The (110) face of Co3CuAl4 (space group P4/mmm) (8.0 Å thick film) was studied in MACE-MPA-0 (machine-learned potential), where its surface energy equals 1.78 J m-2.

The (11-20) face of Co3PdNi2 (space group P3m1) (7.6 Å thick film) was studied in r²SCAN+rVV10 (remark: doubtful: it includes the strain energy of another functional's geometry), where its surface energy equals 2.38 J m-2.

Within DFT (PBEsol), the (100) surface of LaZn4 (space group Cmcm) (6.2 Å film) is found to have a surface energy of 1.17 J m-2.

The (110) face of Hf5ZrCo4 (space group P4/mmm) (8.9 Å thick film) was studied in DFT (PBEsol), where its surface energy equals 1.81 J m-2.

Within r2SCAN meta-GGA, the (101) face of Ba2LaRh (space group P4/nmm) (12.0 Å thick film) is found to have a surface energy of 0.56 J m-2.

Within r2SCAN meta-GGA, the (100) surface of CaCoMnGe2 (space group I-4m2) (5.9 Å film) (remark: doubtful: it includes the strain energy of another functional's geometry) is found to have a surface energy of 1.40 J m-2.

Within PET-MAD-S 1.6 (machine-learned potential), the (110) face of Pd2InGa (space group P4/mmm) (4.3 Å thick film) is found to have a surface energy of 1.00 J m-2.

Within DFT (PBEsol), the (100) face of ZrTaC2 (space group P4/nmm) (6.4 Å thick film) is found to have a surface energy of 3.50 J m-2.

The (11-20) face of B2PSb (space group R3m) (8.6 Å thick film) was studied in LAK (remark: doubtful: it includes the strain energy of another functional's geometry), where its surface energy equals 1.01 J m-2.

Within r2SCAN meta-GGA, the (001) face of K2TiBr4I2 (space group C2/m) (12.5 Å thick film) is found to have a surface energy of 0.07 J m-2.

Within SevenNet-l3i5 (machine-learned potential), the (100) face of YbMgGe (space group Pnma) (7.2 Å thick film) is found to have a surface energy of 0.69 J m-2.

The (11-20) surface of NiCu4Al2 (space group R3m) (5.3 Å film) was studied in MACE-MPA-0 (machine-learned potential), where its surface energy equals 1.33 J m-2.

Within BLYP, the (100) face of TaIr5 (space group Cmmm) (5.8 Å thick film) (remark: doubtful: it includes the strain energy of another functional's geometry) is found to have a surface energy of 2.79 J m-2.

The (010) face of NiCu5Al4 (space group Cm) (4.1 Å thick film) was studied in DFT (PBEsol), where its surface energy equals 1.56 J m-2.

The (11-20) surface of YAuSi (space group P63mc) (10.6 Å film) was studied in DFT (PBEsol), where its surface energy equals 1.55 J m-2.

The (11-20) face of CaZrP2 (space group R3m) (3.8 Å thick film) was studied in r2SCAN meta-GGA, where its surface energy equals 0.94 J m-2.

The (001) surface of CaPdAs2 (space group Cmcm) (9.3 Å film) was studied in DFT (PBEsol), where its surface energy equals 0.76 J m-2.

Within r2SCAN meta-GGA, the (0001) face of hexagonal Ni3Sn (6.3 Å thick film) is found to have a surface energy of 1.57 J m-2.

The (001) face of BaInSb (space group Pnma) (9.9 Å thick film) was studied in HSEsol (remark: doubtful: it includes the strain energy of another functional's geometry), where its surface energy equals 0.52 J m-2.

The (001) face of Hf3Zr2Ti2N7 (space group C2/m) (13.9 Å thick film) was studied in r2SCAN meta-GGA, where its surface energy equals 2.35 J m-2.

Within r2SCAN meta-GGA, the (010) face of Ti2VSi3 (space group Amm2) (3.7 Å thick film) (remark: doubtful: it includes the strain energy of another functional's geometry) is found to have a surface energy of 2.17 J m-2.

The (110) surface of Ta5Pd (space group P4/mmm) (9.3 Å film) was studied in PET-OMAD-S (machine-learned potential), where its surface energy equals 2.47 J m-2.

The (110) surface of Fe4Pt4Ni (space group I4/mmm) (11.4 Å film) was studied in DFT-LDA (remark: doubtful: it includes the strain energy of another functional's geometry), where its surface energy equals 3.02 J m-2.

Within PBEsol+SOC, the (110) face of ScCrO4 (space group I4_1/amd) (4.8 Å thick film) (remark: doubtful: it includes the strain energy of another functional's geometry) is found to have a surface energy of 0.75 J m-2.